Calculated properties

- surface reaction cyclo[CH2CH2CH2CH2CHCH](ads) → cyclo[CH2CH2CH2CHCHCH](ads) + H(ads) on tetragonal MoSi2(112) (Si termination): rev-vdW-DF2 (remark: this method missed its lab check) reaction barrier measured from the adsorbed reactant 0.79 eV, TS energy vs. gas-phase reactant -0.49 eV